Task: estimate the HSE12s result for the (100) surface plane of RhZrMg (P4/nmm) (9.7 Å thin film) (remark: doubtful: it includes the strain energy of another functional's geometry).
Answer: γ_surf 1.80 J/m²

Task: estimate the DFT-LDA result for the (11-20) surface plane of ZnRbP (P-6m2) (12.2 Å thin film) (remark: doubtful: it includes the strain energy of another functional's geometry).
Answer: γ_surf 0.54 J/m²

Task: estimate the DFT (r2SCAN) result for the (110) surface plane of orthorhombic NiGe (5.8 Å thin film).
Answer: theoretical band gap E_g 0.00 eV

Q: What does r2SCAN+SOC give for the (100) surface plane of Pd2BaSb2 (P4/nmm) (9.4 Å thin film) (remark: doubtful: it includes the strain energy of another functional's geometry)?
A: The γ_surf is 0.66 J/m².

Q: What does DFT (PBEsol) give for a neutral missing O atom (VO) in InBaTeO6 (P312) (27-atom supercell, elemental reference states)?
A: The E_f is -0.69 eV.

Task: estimate the MVS result for the (11-20) surface plane of Mo2Ta2CN (P-3m1) (9.3 Å thin film).
Answer: work function 3.78 eV

Task: estimate the SCAN+rVV10 result for Hf4TeSe3H4I4 (R3m).
Answer: theoretical band gap E_g 1.89 eV

Q: What does DFT (r2SCAN) give for a neutral missing Sc atom (VSc) (3-fold site) in Sc4SeS2 (R-3m) (28-atom supercell)?
A: The average outward displacement of the defect's nearest neighbors is -0.006 angstrom and the maximum change in position of a host atom is 0.113 angstrom.

Q: What does DFT (r2SCAN) give for the (10-10) surface plane of Ag3Pd2Mg3 (P-62m) (18.8 Å thin film)?
A: The γ_surf is 1.27 J/m².

Task: estimate the DFT (PBEsol) result for a neutral Cs interstitial in CsTiTe2 (C2/c) (32-atom cell, from the pure elements).
Answer: E_f 0.13 eV

Task: estimate the hybrid DFT (HSE06) result for neutral antisite vanadium on the W sublattice in W2NbVO10 (P4mm) (28-atom supercell) (remark: doubtful).
Answer: theoretical widest DOS gap near the Fermi level E_F 1.602 eV, theoretical highest occupied to lowest unoccupied eigenvalue gap 0.625 eV, net spin magnetic moment per cell 1 μB and maximum local spin moment 0.971 μB

Q: What does DFT (PBEsol) give for the (100) surface plane of Mn5Ge (Cmmm) (5.6 Å thin film) (remark: doubtful)?
A: The work function is 4.85 eV.

Task: estimate the PBEsol+DMFT result for neutral antisite Ga on the Co sublattice (GaCo) in GaCoFe (I4mm) (27-atom supercell).
Answer: largest local d moment surviving at long times in the paramagnet 1.678 μB and maximum short-time (τ = 0) d-shell moment 2.252 μB

Task: estimate the DFT (PBEsol) result for the (10-10) surface plane of Sn6InCu3Au2 (P-3m1) (7.4 Å thin film).
Answer: γ_surf 0.69 J/m²

Q: What does MACE-MPA-0+D3(BJ) (machine-learned potential) give for BiInPt2Ti2 (I-42d)?
A: The arithmetic mean of the Voigt and Reuss shear moduli is 37.70 GPa, the Hill Young's modulus E_H is 103.2 GPa, the stiffness matrix element C11 is 168.1 GPa, the stiffness matrix element C12 is 113.3 GPa, the stiffness matrix element C13 is 110.8 GPa and the stiffness matrix element C33 is 176.0 GPa.

Q: What does DFT (PBEsol) give for orthorhombic CaH2 (remark: doubtful)?
A: The orientationally averaged effective hole mass (harmonic average) is 1.695 m0.

Task: estimate the HISS result for the (100) surface plane of Ruddlesden-Popper TiSr2O4 (9.7 Å thin film).
Answer: conduction band minimum below the vacuum level 1.28 eV

Task: estimate the hybrid DFT (HSE06) result for Pb substituting for Sb in Zr5Al2Sb (Fmmm) (1 in 4) (remark: doubtful: it includes the strain energy of another functional's geometry).
Answer: ΔE_sub 1.49 eV

Q: What does rVV10 give for a neutral missing Ge atom (VGe) (site 6 of 6) in ordered GeS0.375Se0.625 (P1) (32-atom supercell)?
A: The theoretical widest DOS gap near the Fermi level E_F is 1.110 eV and the theoretical highest occupied to lowest unoccupied eigenvalue gap is 0.000 eV.

Q: What does optPBE-vdW give for CuPdYLa (F-43m)?
A: The mean density of states in a window of roughly ±0.4 eV centred on E_F is 0.801 states/eV per atom.

Task: estimate the hybrid DFT (HSE06) result for the (101) surface plane of Sc3Y4 (I4/mmm) (6.8 Å thin film).
Answer: mean density of states in a window of roughly ±0.2 eV centred on E_F 1.364 states/eV per atom

Task: estimate the DFT (r2SCAN) result for a neutral As vacancy (site 4 of 5) in Al8PAs5Sb2 (Cm) (32-atom cell, from the pure elements).
Answer: E_f 4.19 eV

Q: What does N12 give for S incorporated on the O sublattice (SO) (6-fold site) in MnFr3O4 (Imm2) (substituted fraction x = 1/16)?
A: The net spin magnetic moment per cell is 8 μB and the maximum local spin moment is 1.510 μB.

Q: What does DFT (PBEsol) give for ZrFe2SrO6 (Pmn21) (remark: not the ground state)?
A: The a-axis lattice constant is 7.460 angstrom, the b is 5.486 angstrom, the c is 5.205 angstrom, the ρ_calc is 6.026 g/cm^3, the average nearest-neighbor distance ⟨d_NN⟩ is 1.996 angstrom and the min. internuclear distance is 1.901 angstrom.